{"compound": "amorphous InGaZnO₄", "system": "O vacancy (charge +1; the missing O was bonded to 2 In, 1 Ga and 1 Zn; nearest metals Ga at 1.7 Å, In at 2.4 Å, Zn at 2.6 Å, In at 2.8 Å and Zn at 3.2 Å)", "method": "DFT-HSE06", "remark": "not checked against measurements; a learned potential made the glass", "relative energy E_rel (zero at the mean of the two neighboring charge states, positive for a never-stable form) [eV]": 0.49}